Calculated properties

Al3PAsSb in P3m1 / HSEsol / calculated band gap 0.95 eV
CaBi2S4 in R-3m / r2SCAN+D3(BJ) / K_0 39 GPa
CdSe in No. 225, shear strain of +1.8% between the [110] and [001] directions / PET-MAD-S 1.6 (machine-learned potential) / energy relative to the unstrained structure 0.679 meV/atom / shear stress τ 0.513 GPa
TiSn3Se8, sheet, on the lattice of ZrSn3Se8 / DFT-LDA / electron work function 5.89 eV
Ag2AuAl in No. 123 / DFT (PBEsol) / θ_D^el 222.5 K
Nb3Al4 in No. 71 / DFT (PBEsol) / heat of formation -0.24 eV/atom
Mn3Al5 in P4/mmm / DFT (PBEsol) / elastic constant C13 113.4 GPa / elastic constant C33 210.0 GPa / elastic constant C44 137.4 GPa / largest atomic spin magnetic moment 1.393 Bohr magnetons / Voigt-Reuss-Hill Poisson ratio ν_VRH 0.357
LaCuGe in P-6m2, -0.75% biaxial strain in the (0001) plane / HSE06 hybrid DFT / calculated band gap 0.00 eV
Hf3Au5 in No. 123, in the Ti3Au5 lattice / DFT-LDA / density of states within about 0.2 eV of the Fermi energy 0.511 states/eV per atom
Pd7Cd in No. 225, -2.4% isotropic strain within the (110) plane / r2SCAN meta-GGA / ρ_calc 11.80 g/cm^3 / mean NN distance 2.723 Å / shortest center-to-vertex distance in the Cd coordination polyhedron 2.723 Å / first-shell Cd bond distance (max.) 2.876 Å / strain perpendicular to the (110) plane 3.099 %
Ag5Sn3 in C2/m / r2SCAN meta-GGA / ρ_calc 9.020 g/cm^3 / mean NN distance 2.910 Å / lattice parameter a 13.32 Å / b-axis length 3.098 Å / cell length c 9.740 Å / interaxial angle β in the conventional cell 124.9 deg
Li2Nb2Se3S in P3m1 / DFT (PBEsol) / calculated band gap 0.57 eV
CrSiO3 in No. 51, 120° spiral spin structure / optB86b-vdW+U / largest atomic spin magnetic moment 3.704 Bohr magnetons / energy relative to the ferromagnetically initialized state -38.81 meV per Cr atom
Nb5Se4 in No. 87, +3% isotropic strain within the (110) plane / GFN1-xTB (tight binding) / density of states within about 0.2 eV of the Fermi energy 1.731 states/eV per atom
chalcopyrite AgGaS2 in No. 122, +0.8% isotropic strain within the (100) plane / r2SCAN meta-GGA / orientationally averaged effective hole mass (harmonic average) 0.526 m_0 / energy relative to the unstrained structure 0.528 meV/atom / ⟨σ_∥⟩ (tension positive) 0.528 GPa
Mo4Au3O12 in Im-3 / rSCAN / density of states within about 0.4 eV of the Fermi energy 0.288 states/eV per atom
InSc2CSn in P4/mmm, on the lattice of AgSc2CSn / vdW-DF / calculated band gap 0.00 eV
Ta2RuPt in No. 65 / r2SCAN meta-GGA / ρ_calc 17.03 g/cm^3 / mean NN distance 2.729 Å / lattice parameter a 7.566 Å / b-axis length 8.128 Å / cell length c 4.173 Å / ⟨d_NN⟩ (Ta site, 12-fold coordination) 2.842 Å
Nb2Ti3V4 in No. 164, +1% isotropic strain within the (0001) plane / HSE06 hybrid DFT / volume per atom 15.8 Å^3/atom
PbSnS2 in No. 38 / rVV10 / volume per atom 26.1 Å^3/atom
RbPbI3 in No. 167 / DD-RSH-CAM / calculated band gap 2.88 eV
Pb2CaNAs in No. 123 / DFT-LDA / heat of formation -0.30 eV/atom
purple gold (AuAl2), -2% isotropic strain within the (111) plane / SCAN / density of states within about 0.2 eV of the Fermi energy 0.285 states/eV per atom / mean carrier speed at the Fermi energy 11.04 10⁵ m/s / energy relative to the unstrained structure 10.04 meV/atom / ⟨σ_∥⟩ (tension positive) -4.484 GPa
Na3Cl2Br in No. 164 / DFT (PBEsol) / volume per atom 23.2 Å^3/atom